When Ni(dmap) adsorbed on Si-terminated NiSi2(111) (dmap: 1-dimethylamino-2-propoxide) is calculated with rev-vdW-DF2, the shortest bond from adsorbate Ni to surface Si is 2.24 Å, the shortest bond from adsorbate Ni to surface Ni is 2.60 Å, the shortest bond from adsorbate O to surface Si is 1.67 Å, the C-C bond length within the adsorbate is 1.53 Å, the C-O bond length within the adsorbate is 1.43 Å and the Ni-N bond length within the adsorbate is 2.08 Å.